DFT results

Au3 Ca1 Lu2 in No. 123 by PBEsol -> frequency of the lowest Γ-point optical mode (negative values denote imaginary frequencies) 42.44 cm^-1, phonon resistivity ρph perpendicular to c at T = 300 K 14.69 μΩ-cm, phonon-limited resistivity along the c axis at 300 K 24.95 μΩ-cm, electron-phonon coupling parameter 0.368, mean free path le of conduction electrons at 300 K 7.610 nm
Au8 Ni1 in No. 139 by WC -> atomic volume 17 A^3/atom
Be1 H1 Sb1 Sr1 in No. 156, ε_[0001] = +3%, uniaxial by r2SCAN+rVV10 -> calculated minimum direct energy gap 2.379 eV
Ag2 Mg1 Si1 Te4 in No. 82 by HISS -> calculated bandgap 2.2 eV
ordered Sc0.75Ga0.25N in No. 47 by LDA -> E_form -1.8 eV/atom
Ag1 Bi1 Rb2 in No. 63 by PBEsol -> atomic volume 38 A^3/atom
BeHgS2 in Cm by PBEsol+D3(BJ) (remark: doubtful: it includes the strain energy of another functional's geometry) -> E_form -0.7 eV/atom
InAl3P3Sb in P3m1 by RPA@r2SCAN -> E_form -0.5 eV/atom